DFT results

crystal	case	theory	remark	E(parent bulk) − E(monoclinic P21/c bulk) [meV per cation]
freestanding HfO2 thin film with (111) surfaces and 5 cation layers derived from the cubic P-43m structure	per face and per 44 Å² cell: 2 O exchanged, each for 2 F	LDA on r2SCAN+rVV10 geometries	not checked against measurements	127.7
free-standing (110) slab of tetragonal (P42/nmc) ZrO2 with 6 cation layers	clean surfaces, (2×1) surface unit cell, relaxed under symmetry constraints, indices of the 3.6 × 3.6 × 5.2 Å bulk cell	PBEsol on r2SCAN+rVV10 geometries	not checked against measurements	78.7
free-standing (110) slab of tetragonal (P42/nmc) Hf0.5Zr0.5O2 with 4 cation layers	hkl in the 3.6 × 3.6 × 5.2 Å cell setting, plane-by-plane Hf/Zr alternation, pristine surfaces, symmetry enforced	PBEsol on r2SCAN+rVV10 geometries	not checked against measurements	106.6